Formula & Case & Method & Remark & Net Ir growth per cycle (400 °C) [atoms/nm²] \\
\hline
thermal Ir ALD process (precursor: Ir(CH2CHCHCH2)(C5H5), reactant: H2O, substrate: Ir(211)) & doses: 10 Pa for 2 s then 100 Pa for 10 s, with 5 s purges & a mean-field microkinetic model on rev-vdW-DF2 (worse than guessing on published processes) & this model missed its lab check; every site acts as a step edge in the model; the precursor already loosens a ligand as it lands; the model has no sink for the precursor's carbon, so any that stays limits growth; by-products leave only because the model's crowding weakens their binding; self-limited growth & 5.7 \\